Simulation summary

compound & space group & case & functional & formation enthalpy [eV] \\
\hline
AlCu$_2$Sc$_4$Zn & No. 166 & neutral Zn-on-Cu antisite, 32-atom cell, from the pure elements & PET-MAD-S 1.6 (machine-learned potential) & -0.30 \\